Simulation summary

* Cs3RbBr3I (Amm2, #38): DFT (PBEsol) electron effective mass 0.36 m_0
* CsRbGaInO4 (P2/m, #10): DFT (PBEsol) electron effective mass 0.28 m_0
* SrSn3O4 (P-62c): DFT (r2SCAN) electron effective mass 0.62 m_0
* TlPF4 (C2): DFT (r2SCAN) electron effective mass 1.26 m_0